* Ge2 La1 Ni2(100) slab in I4/mmm, 4.2 Å film: PBEsol (remark: doubtful) density of states within about 0.2 eV of the Fermi level 0.870 states/eV per atom
* Al1 Ti1(001) slab in C2/m, 17.3 Å film: LDA (remark: doubtful: it includes the strain energy of another functional's geometry) surface energy 2.53 J/m2
* Cu1 Li2 S2 in Pmm2, neutral Cu vacancy (V_Cu), 30-atom cell: PBE mean outward shift of the defect site's first shell of neighbours 0.328 Å, largest shift of a host atom 0.387 Å
* Mo4 Ta1 in I4/m: LDA volume 15.5 Å³/atom
* Au1 Li1 O1(100) slab in I4/mmm, 9.2 Å film: r2SCAN+SOC work function 6.06 eV
* Hf3 O8 Si1 in C2/m: TPSS theoretical band gap 2.85 eV
* beta-Li3PO4, neutral Li vacancy (V_Li) (site 1 of 2), 32-atom cell: PBE net spin moment of the cell 1 μB, largest spin moment on one atom 0.119 μB
* HfTaC2 in R-3m, (11-20) surface, 9.5 Å film: LDA mean distance to the nearest neighbour 2.155 Å, distance between the film's outermost nuclei 7.857 Å, shortest distance between two atoms 2.067 Å
* C7 Ge3 Si2 in Cm: LDA (remark: doubtful: it includes the strain energy of another functional's geometry) formation energy 0.69 eV/atom
* Ni1 Pt1 Si2(100) slab in Pmn21, 10.6 Å film: PBEsol (remark: doubtful: it includes the strain energy of another functional's geometry) surface energy 1.84 J/m2
* ordered In0.5Ga0.5S in R3m, nanosheet, 3 layers: HSE06@PBE (remark: doubtful) ionization potential 6.80 eV
* HfTaCN in P1, neutral Ta vacancy (site 2 of 3), 24-atom cell, from the pure elements: MACE-MPA-0 (machine-learned potential) formation energy 4.19 eV
* 2H-CuScO2(11-20) slab in P63/mmc, 6.5 Å film: PBE surface energy 0.91 J/m2
* GeBiSb3Se7 in P3m1, Ti substituting for Sb (site 2 of 3), 1 in 12: MACE-MPA-0 (machine-learned potential) (remark: doubtful: it includes the strain energy of another functional's geometry) substitution energy -1.88 eV
* InGaAsBi in R3m, Pb substituting for In, 1 in 7: r²SCAN lattice constant a 4.433 Å, lattice constant c 21.64 Å, mean distance from the doped site to its 4 nearest neighbours 2.881 Å, change in volume per atom 1.698 %
* alpha-MgH2 in P42/mnm, (001) surface, 18.0 Å film: PET-OMat-S (machine-learned potential) surface energy 0.68 J/m2
* As1 Na3 S4 in I-43m, Si-for-As substitution (Si_As), 1 in 4: PET-OMat-S (machine-learned potential) substitution energy -1.17 eV
* ordered In0.5Ga0.5S0.5Se0.5 in P3m1, neutral In self-interstitial (In_i), 32-atom cell, from the pure elements: PBE+D3 (remark: doubtful: it includes the strain energy of another functional's geometry) formation energy 1.54 eV
* Ca2 H6 Os1(111) slab in Fm-3m, 4.1 Å film: PBE ionization potential 3.72 eV
* N3 Na1 Si2 in Cmc21, Cd-for-Na substitution (Cd_Na), 16.7% Cd: PBEsol (remark: doubtful: the moment doesn't fit the electron count, so bands are partly filled on this k-mesh) net spin moment of the cell 0.597 μB, largest spin moment on one atom 0.170 μB
* MgAl2O4 in Imma, neutral Mg-on-Al antisite (4-fold site), 28-atom cell, from the pure elements: r²SCAN (remark: doubtful: it includes the strain energy of another functional's geometry) formation energy 3.91 eV
* Al2PAs in R-3m, neutral Al vacancy, 52-atom cell, from the pure elements: PBE+D3(BJ) (remark: doubtful: it includes the strain energy of another functional's geometry) formation energy 1.87 eV
* NaAgO in F-43m, (110) surface, 3.9 Å film: MACE-MPA-0 (machine-learned potential) surface energy 0.32 J/m2
* SnGe in R-3m, (11-20) surface, 8.8 Å film, hydrogen-capped: PBE ionization potential 4.53 eV
* Ag1 K1 in P4/mmm: LDA (remark: doubtful: the cell and its end members may not have kept one structure) energy of mixing from K and Ag in the Fm-3m structure 274.1 meV/atom
* Mo1 Ta1 W1(110) slab in I4mm, 4.5 Å film: PBEsol mean distance to the nearest neighbour 2.569 Å, distance between the film's outermost nuclei 2.154 Å, shortest distance between two atoms 2.524 Å
* ordered Ga0.4Al0.6P0.4As0.6(100) slab in Imm2, 6.0 Å film: HSE06@PBE electron affinity 4.78 eV
* Ca1 Co4 Mg1 S8 in F-43m: PBEsol (remark: doubtful) hole mass (harmonic mean over directions) 1.722 m_e
* rock salt YBi(001) slab in Fm-3m, 9.4 Å film: PBE (remark: doubtful: it includes the strain energy of another functional's geometry) surface energy 0.46 J/m2
* Ge1 S9 Si2 Zn3, nanosheet: LDA (remark: doubtful) work function 6.63 eV
* Al3 As1 P1 Sb1 in Cm, neutral Sb vacancy (V_Sb), 36-atom cell: HSE06 net spin moment of the cell 0.999 μB, largest spin moment on one atom 0.121 μB
* As2 Ga3 P1(010) slab in Imm2, 11.8 Å film: PBEsol ionization potential 5.00 eV